Calculated properties

PET-MAD-S 1.6 (machine-learned potential) gives monoclinic TaNb10 [C2/m] an energy of formation of 0.00 eV per atom.
DFT (r2SCAN) predicts that tetragonal Sc5GeS4 [I4/m] has an energy of formation of -1.94 eV per atom.